| Crystal | Space group | System | Method | Remark | Substitution energy E_sub [eV] |
|---|---|---|---|---|---|
| TaRh | Pmma | W substituting for Ta (site 1 of 2), 1 in 12 | GGA-PBEsol | - | 0.59 |
| TaW4Mo3 | Pmmm | Cr substituting for Mo (site 1 of 2), 1 in 12 | MACE-MPA-0 (machine-learned potential) | - | 0.35 |
| silver tetracyanoborate | P-43m | Ga substitutional on N (Ga_N), 1 in 16 | r²SCAN | - | 3.76 |
| Rh1 Ta1 Zr2 | P4/mmm | Hf substitutional on Ta (Hf_Ta), 1 in 8 | rev-vdW-DF2 | doubtful: it includes the strain energy of another functional's geometry | -0.22 |
| Sc6P3As2Sb | P-1 | Sr substituting for Sc (next to 2 As, 3 P and 1 Sb), 1 in 18 | PET-OMat-S (machine-learned potential) | - | 1.62 |
| Hg4 Te7 Zn3 | Cm | Al substitutional on Hg (Al_Hg) (site 4 of 4), 1 in 12 | vdW-DF3-opt1 | doubtful | -0.40 |
| Cd5 Mg1 Te6 | P-4m2 | Sb substitutional on Te (Sb_Te) (site 1 of 3), 1 in 12 | SevenNet-l3i5 (machine-learned potential) | - | 0.99 |
| Ti3Pt | Pm-3n | Mo substituting for Pt, 1 in 8 | HSE | - | 3.51 |
| Hf2S | P63/mmc | Ga substituting for Hf, 1 in 16 | GGA-PBEsol | - | 0.97 |
| Ag4 Bi1 Sb3 Sr2 | P-4m2 | Pb substitutional on Sb (Pb_Sb) (4-fold site), 1 in 12 | r²SCAN | doubtful | 0.07 |
| post-perovskite calcium iridate | - | Fe substitutional on Ir (Fe_Ir), 1 in 6 | GGA-PBEsol | - | -1.15 |
| thortveitite-type scandium digermanate | - | Pd substitutional on Ge (Pd_Ge), 1 in 6 | AM05 | doubtful: it includes the strain energy of another functional's geometry | 5.61 |
| Br6 Mg2 Ni1 | C2/m | Te substitutional on Br (Te_Br) (next to 2 Mg and 1 Ni), 1 in 18 | PET-OMat-S (machine-learned potential) | doubtful: it includes the strain energy of another functional's geometry | 2.33 |
| platinum ditelluride | P-3m1 | Pb substitutional on Pt (Pb_Pt), 1 in 9 | AM05 | doubtful: it includes the strain energy of another functional's geometry | 1.83 |
| As2 Bi1 La4 Sb1 | P2/m | Lu substitutional on La (Lu_La) (next to 3 As, 2 Bi and 1 Sb), 1 in 16 | GGA-PBEsol | - | 0.59 |
| Mo1 Ta3 W3 | Cm | Re substitutional on W (Re_W) (site 1 of 3), 1 in 12 | GGA-PBEsol | - | -0.30 |